{"formula": "MgH2P2O6·4H2O", "sg": "P-1", "xc": "r2SCAN+rVV10 shifted to the HSE06 gap", "refractive index at 589 nm (at 33° from b)": 1.53, "refractive index at 589 nm (at 61° from c)": 1.56, "refractive index at 589 nm (at 34° from c)": 1.58}
{"formula": "PbMnTeO6", "sg": "P312", "xc": "r2SCAN+U shifted to the HSE06 gap", "refractive index at 589 nm (across c)": 2.35, "refractive index at 589 nm (along c)": 2.29}
{"formula": "NaGdBr4", "sg": "P-1", "xc": "r2SCAN+rVV10 shifted to the HSE06 gap", "refractive index at 589 nm (at 29° from b)": 1.87, "refractive index at 589 nm (at 48° from a)": 1.90, "refractive index at 589 nm (at 30° from c)": 1.91}
{"formula": "hafnium pyrophosphate", "sg": "Pnnm", "xc": "r2SCAN shifted to the HSE06 gap", "refractive index at 589 nm (along a)": 1.58, "refractive index at 589 nm (along b)": 1.59, "refractive index at 589 nm (along c)": 1.60}
{"formula": "Cs3ScNp2S6", "sg": "C2/m", "xc": "r2SCAN+rVV10 shifted to the HSE06 gap", "refractive index at 589 nm (perpendicular to the ab plane)": 2.33, "refractive index at 589 nm (along b)": 2.67, "refractive index at 589 nm (along a)": 2.73}
{"formula": "La3NpO4Cl4", "sg": "P4mm", "xc": "r2SCAN shifted to the HSE06 gap", "refractive index at 589 nm (across c)": 2.03, "refractive index at 589 nm (along c)": 1.97}
{"formula": "chromium silicon telluride", "sg": "R-3", "xc": "r2SCAN+rVV10 shifted to the HSE06 gap", "refractive index at 589 nm (across c)": 4.12, "refractive index at 589 nm (along c)": 3.45}
{"formula": "BaSr3Si2", "sg": "Pmc21", "xc": "r2SCAN shifted to the HSE06 gap", "refractive index at 589 nm (along a)": 4.12, "refractive index at 589 nm (along b)": 4.31, "refractive index at 589 nm (along c)": 3.86}
{"formula": "SrHgGa2Cl8", "sg": "R-3", "xc": "r2SCAN+rVV10 shifted to the HSE06 gap", "refractive index at 589 nm (across c)": 1.81, "refractive index at 589 nm (along c)": 1.84}
{"formula": "Rb2Pa2O5F2", "sg": "I4/mmm", "xc": "r2SCAN shifted to the HSE06 gap+SOC", "refractive index at 589 nm (across c)": 1.80, "refractive index at 589 nm (along c)": 1.72}
{"formula": "Cd3In2Cl8", "sg": "C2/m", "xc": "r2SCAN+rVV10 shifted to the HSE06 gap", "refractive index at 589 nm (along b)": 1.96, "refractive index at 589 nm (at 17° from c)": 1.97, "refractive index at 589 nm (at 34° from a)": 2.01}
{"formula": "Fr2Bi2O5", "sg": "P1", "xc": "r2SCAN shifted to the HSE06 gap", "refractive index at 589 nm (nearly perpendicular to the ab plane)": 1.94, "refractive index at 589 nm (at 27° from a)": 2.06, "refractive index at 589 nm (at 10° from b)": 2.10}
{"formula": "CsSrVO4", "sg": "P21/m", "xc": "r2SCAN shifted to the HSE06 gap", "refractive index at 589 nm (along b)": 1.76, "refractive index at 589 nm (perpendicular to the ab plane)": 1.78, "refractive index at 589 nm (along a)": 1.82}
{"formula": "KNiPaS3", "sg": "Cmcm", "xc": "r2SCAN shifted to the HSE06 gap", "refractive index at 589 nm (along a)": 3.64, "refractive index at 589 nm (along b)": 2.74, "refractive index at 589 nm (along c)": 4.31}
{"formula": "C12H28N6NiO6", "sg": "P-1", "xc": "r2SCAN+rVV10 shifted to the HSE06 gap", "refractive index at 589 nm (at 47° from b)": 1.61, "refractive index at 589 nm (at 48° from a)": 1.65, "refractive index at 589 nm (at 35° from c)": 1.70}
{"formula": "RbGeH", "sg": "P21/m", "xc": "r2SCAN+rVV10 shifted to the HSE06 gap", "refractive index at 589 nm (along a)": 2.27, "refractive index at 589 nm (perpendicular to the ab plane)": 2.74, "refractive index at 589 nm (along b)": 4.77}